First-principles data

gas-phase reaction Ga(NMe2)2 → Ga(NMe2) + NMe2 by PBE0-D3(BJ) (remark: not checked against measurements) => bond-breaking enthalpy at 298 K 100.9 kJ/mol, reaction entropy at a temperature of 298 K and a pressure of 1 bar 167 J/(mol K)
germanium-I, vanadium at an interstitial site, M_tot = 3 μ_B at q = +2, M_tot = 4 μ_B at q = +1 by HISS (remark: such values missed their lab check) => structural relaxation energy of the q = +2 state from the atomic positions of the q = +1 state 0.02 eV, Huang–Rhys factor in charge state +2, starting from the geometry of charge state +1 1.2, effective mode energy in charge state +2, one-dimensional +2/+1 configuration coordinate 17 meV, structural relaxation energy of the q = +1 state from the atomic positions of the q = +2 state 0.02 eV, Huang–Rhys factor in charge state +1, starting from the geometry of charge state +2 1.2, effective mode energy in charge state +1, one-dimensional +2/+1 configuration coordinate 17 meV
orthorhombic MgGa₂ in Pbam, r2SCAN cell and atomic positions, with b > a > c by LAK => ballistic-limit conductance per cross-sectional area, current crossing the (111) plane 0.498 ×10¹⁵ S/m²
clean Si0.25Ge0.75(001)-2×1, gain peak (mostly the Si-H stretch of SiH bonded to two Ge and Si) in the infrared difference spectrum (after less before, reacting groups only, field normal to the surface, 20 cm-1 line width) of the step SiH2Cl2(g) → SiHCl2* + H* (at the two atoms of one dimer (bare Si and bare Si)), A_cell = 2.5 nm² by r2SCAN+rVV10 (remark: not checked against measurements; this method's intensities are noisy on Si and Ge, and weak ones by twofold or more; the product may have lower forms) => IR intensity gain per cell, expressed as a single line of equal peak height 12 km/mol
aqueous conversion of [Ce(H3SiO4)(OH)(H2O)6]⁺ (square antiprismatic, doublet, ligand bound by 1 O, protonated at O ×3) to [Ce(H2SiO4)(H2O)7]⁺ (dodecahedral, doublet, ligand bound by 1 O, protonated at O ×2), balanced by liquid water; ligand, in any protonation state: silicate by ωB97M-V/SMD//B3LYP-D4 with no outer waters (remark: not checked against measurements) => standard Gibbs energy change at 25 °C 20.4 kJ/mol
Ru(EtCp)2 adsorbed on hydroxylated monoclinic HfO2(-111), with 2.3 terminal OH and 2.3 bridging OH per nm², non-dissociative adsorption, θ = 0.76 nm⁻² by ωB97M-V//r2SCAN+rVV10 (remark: not checked against measurements) => E_ads (negative for stable adsorption) -1.21 eV
Al₃Ti-on-Al₃Ti(110) thermal ALD (Al-terminated starting surface, Ti(CH₃)Cl₃ pulse, then Al(CH₃)₂Cl pulse, then H₂ pulse), doses: 10 Pa for 2 s then 100 Pa for 10 s then 100 Pa for 10 s, with 5 s purges by a mean-field microkinetic model on r2SCAN+rVV10//rev-vdW-DF2 (worse than guessing on published processes) (remark: this model missed its lab check; the model has no sink for the precursor's carbon, so any that stays limits growth; saturation is unsure, as dense layers rebuild the surface; no growth of Al3Ti, with solid TiC favoured; that may be false, as this functional puts deposition too far uphill) => net number of Al atoms deposited per unit area per cycle at 100 °C 0.00 atoms/nm², net number of Ti atoms deposited per unit area per cycle at 100 °C 0.00 atoms/nm², net number of Al atoms deposited per unit area per cycle at 200 °C -0.0097 atoms/nm², net number of Ti atoms deposited per unit area per cycle at 200 °C 0.00 atoms/nm²
AlFI(ads) → AlF(ads) + I(ads) on IrAl(110) with mixed Al/Ir termination by rev-vdW-DF2 (remark: DFT didn't follow the whole path) => breaking Al-I bond distance at the TS 2.88 angstrom, magnitude of the imaginary vibrational wavenumber at the saddle point, slab kept rigid 23 cm-1, net atomic Bader charges summed over the adsorbate in the transition state 0.78 e, zero-point energy contribution to the forward activation barrier 0.00 eV
alpha-alumina, phosphorus at the oxygen position, charge 0, spin 1/2, about C2 symmetry, nucleus: Al with 6 O at 1.86 to 1.97 Å, 4.71 Å from the atom with the most spin, mean of 2 alike by DD-PBE0 on HSE06 geometries => ²⁷Al quadrupolar coupling constant 1.99 MHz, integrated spin magnetization in the atom's Voronoi volume 0.005 electrons
gas-phase dissociative electron attachment e⁻ + Hf(OiPr)2 → Hf(OiPr) + OiPr⁻ by r2SCAN-D4//ωB97X-D3(BJ) (remark: not checked against measurements) => reaction threshold energy from thermochemistry at 0 K 3.26 eV
alpha-quartz SiO2 in P3221, B on Si's site next to C on O's site, charge +1 by DFT-r2SCAN (remark: such values missed their lab check) => initial-state O 1s core-level binding energy shift relative to the pristine crystal for an atom 1.9 Å from the defect center 3.92 eV, initial-state O 1s core-level binding energy shift relative to the pristine crystal for an atom 2.0 Å from the defect center 1.45 eV, initial-state O 1s core-level binding energy shift relative to the pristine crystal for an atom 2.1 Å from the defect center 1.64 eV, initial-state Si 2p core-level binding energy shift relative to the pristine crystal for an atom 2.1 Å from the defect center 1.09 eV, initial-state O 1s core-level binding energy shift relative to the pristine crystal for an atom 2.7 Å from the defect center 1.12 eV, initial-state O 1s core-level binding energy shift relative to the pristine crystal for an atom 3.1 Å from the defect center 1.01 eV
reaction Ta(N(CH3)2)3(NH2)* → Ta(HN(CH3)2)(N(CH3)2)2(NH)* on N-terminated ε-TaN(10-11) by optB88-vdW//rev-vdW-DF2 (remark: the same calculation in rev-vdW-DF2 missed its lab check) => activation energy (Ea) relative to the adsorbed reactant state 1.88 eV